Formula	Symmetry	Case	Theory	Remark	Softest optical mode frequency at q = 0 (negative if unstable) [cm-1]
strontium lanthanum iron oxide (Sr₂LaFeO₆)	Fm3̄m	-	BLYP	not the ground state	-163.2
ordered Mo₀.₇₅W₀.₂₅N	P6̄m2	+0.8% uniaxial strain along [11-20]	DFT (PBEsol)	-	122.7
rubidium chloride (RbCl₂)	C2/m	on the lattice of CsCl2	r2SCAN meta-GGA	-	23.11
ZnHgSeTe	P3m1	-1.5% biaxial strain in the (001) plane	r2SCAN meta-GGA	-	20.08